NH₃* → NH₂* + H* on acac-precovered Ir(211) (1.6 acac/nm²), 1.82 nm² cell, acac: acetylacetonate | RPBE//rev-vdW-DF2 (remark: the layer rearranges into a lower form than its reference; the layer has a lower arrangement that the search missed; counts from the reactant's rearranged layer; the search may have missed a lower arrangement of the layer) | activation barrier from the adsorbed reactant: 1.16 eV
SiH₂OC(CH₃)(CHC(CH₃)(O))* → acac* + SiH₂* on Ru(101̄1), acac: acetylacetonate | RPBE//rev-vdW-DF2 (remark: the barrier may be too low, as DFT didn't follow the whole path) | activation barrier from the adsorbed reactant: 0.08 eV
reaction Al(CH3CH(CH2)CH3)2(acac)* → Al(CH3CH(CH2)CH3)2* + acac* on Al/Cu-terminated η2-CuAl(001) (axes b < c < a), acac: acetylacetonate | RPBE//rev-vdW-DF2 (remark: only an estimate, as no saddle converged) | activation barrier from the adsorbed reactant: 1.44 eV | energy of the transition state relative to the gas-phase reactant: 1.28 eV
decomposition of surface-bound CO to surface-bound carbon and oxygen atoms on hafnium/nitrogen-terminated HfN(100) | RPBE//rev-vdW-DF2 (remark: the barrier may be too low, as DFT didn't follow the whole path) | activation barrier from the adsorbed reactant: 1.23 eV | energy of the transition state relative to the gas-phase reactant: 0.40 eV
the reaction RhCl(PF3)2* → RhCl(PF3)* + PF3* on Rh(211) precovered with 11.2 B per nm², 1.78 nm² cell | r2SCAN+rVV10//rev-vdW-DF2 (remark: the same calculation in rev-vdW-DF2 missed its lab check on clean surfaces' barriers; the surface itself rearranges; a bond is so stretched that an adsorbate may be little more than its pieces; it may split as it lands; the slab's lower magnetic state isn't used) | activation barrier from the adsorbed reactant: 0.11 eV
the reaction CH3CH2OH* → CH2CH2OH* + H* on Mo(110) precovered with 5.3 I per nm², 1.12 nm² cell | optB88-vdW//rev-vdW-DF2 (remark: the same calculation in rev-vdW-DF2 missed its lab check on clean surfaces' barriers; the layer rearranges into a higher form than its reference, and a lower one may exist; the barrier may be too high, as the path starts above the reactants' lowest state) | activation barrier from the adsorbed reactant: 1.24 eV
splitting of surface-bound SiHCl₃ into surface-bound SiCl₃ and H on the Co/Si-terminated (100) face of CoSi already carrying 4.3 PF₃ adsorbates per square nanometer, lateral cell area: 1.17 nm² | optB88-vdW//rev-vdW-DF2 (remark: the same calculation in rev-vdW-DF2 missed its lab check on clean surfaces' barriers; an adsorbed state may be short-lived) | activation barrier from the adsorbed reactant: 0.31 eV
surface step Al(CH₃)₃(ads) → Al(CH₃)₂(ads) + CH₃(ads) on Al/Ni-terminated NiAl(110) with a preadsorbed PF₃ coverage of 3.2 nm⁻², lateral cell area: 0.94 nm² | optB88-vdW//rev-vdW-DF2 (remark: the same calculation in rev-vdW-DF2 missed its lab check on clean surfaces' barriers; it may split as it lands) | activation barrier from the adsorbed reactant: 0.15 eV
elementary step WO(C₆H₆)* + * → WO* + C₆H₆* on W(110) | RPBE//rev-vdW-DF2 (remark: an adsorbate's ring lies on the surface, and has nearly left its metal) | activation barrier from the adsorbed reactant: 0.78 eV
the reaction Ru(CH2C(CH)CH2)* → Ru* + CH2C(CH)CH2* on Al/Ru-terminated RuAl(110) | r2SCAN+rVV10//rev-vdW-DF2 (remark: the same calculation in rev-vdW-DF2 missed its lab check; the barrier may be far too high, as the path may not begin at the reactant's lowest pose; the slab's lower magnetic state isn't used) | activation barrier from the adsorbed reactant: 1.11 eV
SiH₃Cl* → SiH₂Cl* + H* on CsCl-type RuSi(110), Ru/Si termination, 6.2 CO per nm² precoverage, lateral cell area: 0.97 nm² | optB88-vdW//rev-vdW-DF2 (remark: the same calculation in rev-vdW-DF2 missed its lab check on clean surfaces' barriers; it may split as it lands) | activation barrier from the adsorbed reactant: 0.64 eV
the reaction SiCl* → Cl* + Si* on Ni-terminated δ-Ni2Si(100) (axes b < a < c) precovered with 3.8 SiCl per nm², 1.05 nm² cell | optB88-vdW//rev-vdW-DF2 (remark: the same calculation in rev-vdW-DF2 missed its lab check on clean surfaces' barriers) | activation barrier from the adsorbed reactant: 0.64 eV | reverse activation barrier from the separately adsorbed products: 0.48 eV
the reaction SiFI* → SiF* + I* on Si-terminated ZrSi2(021) (axes c < a < b) | RPBE//rev-vdW-DF2 | activation barrier from the adsorbed reactant: 0.38 eV
the reaction SiH4* → SiH3* + H* on Si-terminated tetragonal MoSi2(112) precovered with 8.1 Cl per nm², 1.24 nm² cell | r2SCAN+rVV10//rev-vdW-DF2 (remark: the same calculation in rev-vdW-DF2 missed its lab check on clean surfaces' barriers; the surface itself rearranges; the layer has a lower arrangement that the search missed; the layer rearranges into a higher form than its reference, and a lower one may exist; may include a further rebuilding of the surface; a lower path, on which other bonds change too, may exist) | activation barrier from the adsorbed reactant: 1.15 eV
surface reaction HCO* → CH* + O* over θ-CuAl₂(101) (Al/Cu termination) | rev-vdW-DF2 (remark: this method missed its lab check; the surface itself rearranges) | activation barrier from the adsorbed reactant: 0.13 eV
Ta(CH₃O)₄(NH₂)* dissociation into Ta(CH₃O)₃(NH₂)* + CH₃O* on the nitrogen-terminated (101̄1) surface of ε-TaN | RPBE//rev-vdW-DF2 (remark: a bond is so stretched that an adsorbate may be little more than its pieces; the top lies below the separated reactants or products) | activation barrier from the adsorbed reactant: -0.06 eV